hydrogenated amorphous silicon carbonitride (SiCN:H) with 39% H (modelled as Si36N22C28H54), reaction Si-N + HBr → Si-Br + H-N of one molecule with one Si-N bond, at one 1.76 Å bond picked as typical, with the attacked Si bonded to 1 H, 1 N and 2 C, and the leaving N to 3 Si at angles of 106° and 117° to the bond by r²SCAN+rVV10 (remark: the glass is a bond-switching model; the highest of 2 saddles; rough, as the saddle's unstable mode wasn't resolved) -> zero-point correction to the transition-state energy (relative to the free gas and the empty glass) 0.04 eV
amorphous H₁₂Si₁₀₈ (a-Si:H, 10 at.% H), reaction Si-Si + H2 → Si-H + H-Si of one molecule with one Si-Si bond, one typical site, d(Si–Si) = 2.36 Å, attacked Si bound to 4 Si, leaving Si to 4 Si, ∠(attacked–leaving–neighbor) = 88°, 102°, 111° by r²SCAN+rVV10 (remark: a learned potential made the glass; other bonds change too; some cells of the glass have a lower form) -> zero-point correction to the transition-state energy (relative to the free gas and the empty glass) 0.01 eV, zero-point correction to the reaction energy (from the free gas and the empty glass) 0.10 eV
phosphosilicate glass with one P to eight Si (modelled as Si32P4O74), reaction P=O + NH3 → P(NH2)-OH of one molecule with one P=O bond, at one 1.46 Å bond picked as typical, with the attacked P bonded to O at 1.46, O at 1.55, O at 1.57 and O at 1.57 Å, and the double bond's O to 1 P by r²SCAN+rVV10 (remark: the glass is a bond-switching model) -> zero-point correction to the transition-state energy (relative to the free gas and the empty glass) -0.01 eV, zero-point correction to the reaction energy (from the free gas and the empty glass) 0.14 eV
clean Si(001)-(2×1) with rebonded SB steps, reaction Si2H6(g) → Si2H5* + H* (dissociative adsorption) at two neighbouring rebonded atoms at a step's foot (bare Si and bare Si), in-plane supercell area 4.73 nm² by r²SCAN+rVV10 (remark: the steps were kept buckled, though a level form with spins is lower in some methods) -> zero-point correction to the transition-state energy (relative to the separated reactants) -0.02 eV
Si₂N₂O with an amorphous structure, reaction Si-O + NH3 → Si-NH2 + H-O of one molecule with one Si-O bond, one bond selected for low ETS, r = 1.63 Å, θ(Si–O–Si) = 120°, nearest neighbors of attacked Si: 3 O and 1 N, of leaving O: 2 Si by r²SCAN+rVV10 (remark: a learned potential made the glass; the attacked bond doesn't fully break) -> zero-point correction to the transition-state energy (relative to the free gas and the empty glass) 0.00 eV, zero-point correction to the reaction energy (from the free gas and the empty glass) 0.11 eV
bare silicon (001) wafer surface, 2×1 reconstructed, reaction BH3(g) → BH2* + H* (dissociative adsorption; BH2 goes to the As atom and H to the Si atom) at the two atoms of one dimer (bare Si and bare As), in-plane supercell area 2.36 nm² by r²SCAN+rVV10 (remark: the saddle may be that of another motion) -> zero-point correction to the transition-state energy (relative to the separated reactants) 0.06 eV
Si₄O₅N₂ with an amorphous structure, reaction Si-O + H2O → Si-OH + H-O of one molecule with one Si-O bond, representative scissile bond of 1.62 Å, attacked Si center 4-fold coordinated by O, departing O 2-fold by Si with a bond angle of 128° by r²SCAN+rVV10 (remark: a learned potential made the glass; the highest of 2 saddles) -> zero-point correction to the transition-state energy (relative to the free gas and the empty glass) 0.01 eV
wurtzite ZnO(0001) with a bridging hydroxyl coverage of 5.6 OH/nm², reaction O-ZnEt* + O3 → O-Zn(CH2CH2-OOOH)* (oxidant's insertion; following O-H* + ZnEt2 → O-ZnEt* + C2H6; the grafted Zn is bonded to one O and one OH of the surface), in-plane supercell area 1.08 nm² by r²SCAN+rVV10 (remark: the polar slab has an unscreened field) -> zero-point correction to the transition-state energy (relative to the separated reactants) -0.12 eV, zero-point correction to the reaction energy (from the separated reactants to the product) 0.14 eV
Si₅₂N₅₆H₁₆ model of Si-rich a-SiN:H with 13% hydrogen content, reaction Si-N + H2 → Si-H + H-N of one molecule with one Si-N bond, at one 1.79 Å bond picked as typical, with the attacked Si bonded to 1 H, 2 N and 1 Si, and the leaving N to 3 Si at angles of 108° and 115° to the bond by r²SCAN+rVV10 (remark: the glass is a bond-switching model; other bonds change too) -> zero-point correction to the transition-state energy (relative to the free gas and the empty glass) 0.15 eV
(101̄0) face of GaN with no preadsorbed species, etch step COF2(g) → COF (on 1 Ga and 1 N) + F (on 1 Ga) (COF2 breaking its C-F bond), A_cell = 0.99 nm² by r²SCAN+rVV10 (remark: the saddle covers only a later part of the step) -> zero-point correction to the transition-state energy (relative to the separated reactants) 0.02 eV
hydroxylated anatase TiO₂(001) (4.7 terminal OH nm⁻²), reaction O-H* + TiCl4 → O-TiCl3* + HCl (first ligand exchange), in-plane supercell area 1.28 nm² by r²SCAN+rVV10 (remark: other bonds change too) -> zero-point correction to the transition-state energy (relative to the separated reactants) -0.07 eV, zero-point correction to the reaction energy (from the separated reactants to the separated products) -0.11 eV
amorphous Si₄₄N₆₂H₂₆ (a model of SiN:H at 20 at.% H concentration), reaction Si-H + NH3 → Si-NH2 + H2 of one molecule with one Si-H bond, scissile bond 1.48 Å, one site picked for a low-lying TS, Si reaction center bound to H (1.48 Å), N (1.72 Å), N (1.73 Å) and N (1.75 Å), departing H bound to 1 Si by r²SCAN+rVV10 (remark: the glass is a bond-switching model; the highest of 2 saddles; rough, as the saddle's unstable mode wasn't resolved) -> zero-point correction to the transition-state energy (relative to the free gas and the empty glass) 0.09 eV
amorphous SiO2, reaction Si-O + HCl → Si-Cl + H-O of one molecule with one Si-O bond, at one 1.61 Å bond picked as typical, with the attacked Si bonded to 4 O, and the leaving O to 2 Si at an angle of 158° to the bond by r²SCAN+rVV10 (remark: a learned potential made the glass; rough, as the saddle's unstable mode wasn't resolved) -> zero-point correction to the transition-state energy (relative to the free gas and the empty glass) 0.12 eV
H-containing amorphous SiBCN (8 at.% H, simulated as Si₂₈B₂₄N₅₄C₈H₁₀), reaction Si-N + H2 → Si-H + H-N of one molecule with one Si-N bond, at one 1.9 Å bond picked for a low product, with the attacked Si bonded to 3 N and 1 C, and the leaving N to 1 B and 2 Si at angles of 103° and 154° to the bond by r²SCAN+rVV10 (remark: the glass is a bond-switching model; other bonds change too; this glass's gap and easiest reactions may be those of defects; rough, as the saddle's unstable mode wasn't resolved) -> zero-point correction to the transition-state energy (relative to the free gas and the empty glass) 0.16 eV
a-SiC:H with 42 at.% H (modeled as Si₄₀C₄₄H₆₀), reaction Si-C + H2O → Si-OH + H-C of one molecule with one Si-C bond, at one 1.92 Å Si–C bond selected for a low transition-state energy, attacked Si coordinated by 1 H and 3 C, leaving C by 4 Si at 82°, 110° and 130° to that bond by r²SCAN+rVV10 (remark: the glass is a bond-switching model; rough, as the saddle's unstable mode wasn't resolved) -> zero-point correction to the transition-state energy (relative to the free gas and the empty glass) 0.06 eV
hydroxylated monoclinic ZrO₂ (1̄11) surface with a bridging OH density of 4.5 nm⁻², reaction OH* + aniline → NHPh* + H2O, in-plane cell area 1.33 nm² by r²SCAN+rVV10 -> zero-point correction to the transition-state energy (relative to the separated reactants) -0.08 eV
Ta₂O₅ with an amorphous structure, reaction Ta-O + H2 → Ta-H + H-O of one molecule with one Ta-O bond, attack on the Ta of an TaO5 unit at one 1.92 Å bond chosen for a low saddle point, leaving O shared by 2 Ta with a bridging angle of 132° by r²SCAN+rVV10 (remark: a learned potential made the glass; reducing the cations instead may be far more favourable; the attacked bond doesn't fully break) -> zero-point correction to the transition-state energy (relative to the free gas and the empty glass) 0.14 eV, zero-point correction to the reaction energy (from the free gas and the empty glass) 0.23 eV
Hf₂Si₂O₅N₂ with an amorphous structure, reaction Hf-N + H2O → Hf-OH + H-N of one molecule with one Hf-N bond, at one 2.08 Å bond picked for a low transition state and for a low product, with the attacked Hf bonded to 3 N and 2 O, and the leaving N to 1 Si and 2 Hf at angles of 97° and 117° to the bond by r²SCAN+rVV10 (remark: a learned potential made the glass; other bonds change too; the attacked bond doesn't fully break) -> zero-point correction to the transition-state energy (relative to the free gas and the empty glass) -0.01 eV, zero-point correction to the reaction energy (from the free gas and the empty glass) 0.12 eV
GeS₂ with an amorphous structure, reaction S-S + HF → S-F + H-S of one molecule with one S-S bond, at one 2.06 Å bond picked for a low transition state, with the attacked S bonded to 2 S, and the leaving S to 1 S and 1 Ge at an angle of 96° to the bond by r²SCAN+rVV10 (remark: a learned potential made the glass; other bonds change too) -> zero-point correction to the transition-state energy (relative to the free gas and the empty glass) 0.00 eV
clean GaAs(001)-β2(2×4), reaction AsH3(g) → AsH2* + H* (dissociative adsorption) at the two atoms of one dimer (bare As and bare As), the dimer is a top one, 2.55 nm² cell by r²SCAN+rVV10 -> zero-point correction to the transition-state energy (relative to the separated reactants) -0.04 eV, zero-point correction to the reaction energy (from the separated reactants to the product) 0.02 eV
borophosphosilicate glass with three B and two P to 14 Si (modelled as Si28B6P4O75), reaction P-O + H2O → P-OH + H-O of one molecule with one P-O bond, at one 1.57 Å bond picked for a low transition state, with the attacked P bonded to 4 O, and the leaving O to 1 P and 1 Si at an angle of 128° to the bond by r²SCAN+rVV10 (remark: the glass is a bond-switching model; the highest of 2 saddles; the H passes by way of another atom; a higher saddle may lie on the way) -> zero-point correction to the transition-state energy (relative to the free gas and the empty glass) 0.01 eV
β-Si₃N₄(0001) slab capped with 6.0 NH₂/nm² and 6.0 NH/nm², etch step (*N)2SnF2 + HCl(g) → (*N)SnClF2 + *NH (HCl breaking the Sn-N back bond; once the site has reacted with 1 HF; Sn in place of the reacting Si atom; the site also has a dative bond to *NH2), A_cell = 1.50 nm² by r²SCAN+rVV10 -> zero-point correction to the transition-state energy (relative to the separated reactants) 0.03 eV, zero-point correction to the reaction energy (from the separated reactants to the product) 0.12 eV
amorphous MgAl2O4, reaction Mg-O + H2O → Mg-OH + H-O of one molecule with one Mg-O bond, at one 2.05 Å bond picked as typical, with the attacked Mg bonded to 5 O, and the leaving O to 3 Al and 1 Mg at angles of 96°, 111° and 114° to the bond by r²SCAN+rVV10 (remark: a learned potential made the glass; other bonds change too; rough, as the saddle's unstable mode wasn't resolved; the attacked bond doesn't fully break) -> zero-point correction to the transition-state energy (relative to the free gas and the empty glass) 0.04 eV
amorphous MgSiO3, reaction Si-O + NH3 → Si-NH2 + H-O of one molecule with one Si-O bond, at one 1.56 Å bond picked for a low transition state and for a low product, with the attacked Si bonded to 4 O, and the leaving O to 1 Si and 1 Mg at an angle of 135° to the bond by r²SCAN+rVV10 (remark: a learned potential made the glass; other bonds change too; the attacked bond doesn't fully break; a higher saddle may lie on the way) -> zero-point correction to the transition-state energy (relative to the free gas and the empty glass) 0.06 eV